First-principles data

Calculations on gaseous IrO (name: iridium monoxide) with PBE0-D3(BJ)//ωB97X-D3(BJ) (remark: not checked against measurements; a ground state's spin is unsure) yield a vertical IP of 9.28 eV and an adiabatic ionisation potential (AIP) of 9.28 eV.

Calculations on the splitting of the Si-H bond of the SiGe model compound SiH(GeH3)F-H by the F⁻ anion in water (extra explicit waters: 3, etchant: 1 M, mechanism: associative) with LC-ωPBE-D3(BJ)/SMD//B3LYP-D4 (remark: this method missed its lab check) yield an overall free-energy barrier ΔG‡ (25 °C, largest climb from the reactants or any earlier minimum) of 100.3 kJ mol⁻¹ and a base-10 logarithm of the per-bond Eyring rate in s⁻¹ at 25 °C and an etchant concentration of 1 mol L⁻¹ of -4.8.

Calculations on the surface reaction CH3CH(CH3)N_ads → CH3C(CH3)N_ads + H_ads on NiAl(110), Al/Ni termination with RPBE//rev-vdW-DF2 yield a forward activation barrier from the adsorbed reactant of 1.00 eV.

Calculations on a freestanding (111) thin film (t = 1.24 nm) of Cu (#225) (slab of 6 atomic layers, ordered N adlayer (9 atoms/nm²) on the top surface) with PBEsol on rescaled r²SCAN geometries (remark: not checked against measurements) yield an E_ads per N atom (vs. ½ N2, negative = exothermic, ZPE excluded) of 1.76 eV.

With ωB97X-D3(BJ), we obtain for gaseous Ru(allyl)(CO)2⁻ (singlet, anion of: (allyl)dicarbonylruthenium) a ZPE of 2.337 eV.

Calculations on polar o-ZrO2 with 3.12% of the cations replaced by C (0 GPa, Zr31CO64 quasirandom supercell, single configuration) with DFT-PBEsol (remark: not checked against measurements) yield a theoretical band gap (counting any defect levels) of 3.59 eV.

With rev-vdW-DF2//r²SCAN+rVV10, we obtain for the reaction [C2H3O2]* + RuCp2 → C5H5* + [C2H3O2]Ru(C5H5) (RuCp2 = bis(cyclopentadienyl)ruthenium) at a full inhibitor layer of acetic acid (bound by AcOH + NH2* → C2H3O2* + NH3; 4.3 per nm²), less one molecule per cell, on a-Si3N4 with 4.3 NH2/nm² and 4.3 NH/nm² (A = 1.16 nm² per cell) (remark: not checked against measurements; from a constrained structure, not a true saddle; its edge-sharing tetrahedra may be unusually reactive; one patch of a glass that a learned potential made; the slab has a lower form) a saddle-point energy relative to the isolated reactants of 4.04 eV and an E_a from the adsorbed state of 4.72 eV.

Calculations on an O atom (bonded to 1 In, 1 Ga and 2 Zn at 1.84 to 2.26 Å) in In-Ga-Zn oxide (amorphous, 3:1:2 metal atomic ratio) (pristine, quenched model 6) with LAK on r²SCAN geometries (remark: such values missed their lab check; a learned potential made the glass; the sign means little, as η is near 1) yield a ¹⁷O C_Q of -3.79 MHz.

With B2GP-PLYP-D3(BJ)//ωB97X-D3(BJ), we obtain for the gas-phase dissociative ionization e⁻ + 2-C5F8 → CF3CF2CCCF2 + F⁺ + 2 e⁻ (parent molecule: octafluoro-2-pentyne) (remark: this method's mean absolute error is over its lab check's limit) a 0 K thermochemical limit for the reaction of 22.23 eV.

Calculations on an isolated system of one neutral chromium atom and one neutral rubidium atom (lowest electronic state found, unrestricted calculation) with scalar-relativistic ωB97M-V (remark: unlike r2SCAN's) yield a twice the total spin projection (2S_z) at 0.35 Å of 1 and a twice the total spin projection (2S_z) at 1.5 Å of 3.

Calculations on the appearance of Cl⁺ from gaseous HOCl under electron impact (co-products: OH + 2 e⁻) with ωB97M-V//ωB97X-D3(BJ) (remark: not checked against measurements) yield a 0 K thermochemical limit for the reaction of 15.36 eV.

With HSE06 (partly with r²SCAN force constants) + T-matrix and Boltzmann transport, we obtain for the Na_Hf defect in monoclinic HfO2 (charge state -3, free-carrier scattering neglected, defect concentration 1 × 10²⁰ cm⁻³, directionally averaged) (remark: the same calculation in r2SCAN missed its lab check on dopants that give free carriers; the host's anharmonic force constants fit less well than usual) a phonon thermal conductivity at 300 K with the defect's mass mismatch but unchanged force constants of 12.2 W/(m·K).